Crystal	Space group	Case	Functional	Remark	Result
ZrSi2	#63	dissolved Na, Δμ_i ≤ 0 and vacancy E_f ≥ 0 as the only bounds on the rich limits, no limits from other compounds	DFT (r2SCAN)	not checked against measurements	equilibrium activation energy of diffusion as an interstitial, from its most stable site (Zr-rich) 4.43 eV; equilibrium activation energy of diffusion as an interstitial, from its most stable site (Si-rich) 4.05 eV
ZrN	#225	dissolved Be, Δμ_i ≤ 0 and vacancy E_f ≥ 0 as the only bounds on the rich limits, no limits from other compounds	DFT (r2SCAN)	not checked against measurements	equilibrium activation energy of diffusion as an interstitial, from its most stable site (Zr-rich) 4.66 eV; equilibrium activation energy of diffusion as an interstitial, from its most stable site (N-rich) 5.66 eV